crystal; space group; functional; remark; result
orthorhombic TiMo₂Ru; Immm, orthorhombic; PET-MAD-S 1.6 (machine-learned potential); -; "shear modulus (Hill average) 72.90 GPa; Young's modulus (Hill average) 191.7 GPa; Poisson's ratio (Hill average) 0.315; longitudinal speed of sound in a polycrystal 5.387 km/s; transverse speed of sound in a polycrystal 2.801 km/s; elastic Debye temperature 376.5 K"
triclinic InPS₂Se₂; P1, triclinic; r²SCAN+SOC; doubtful; hole mass (harmonic mean over directions) 0.804 m_e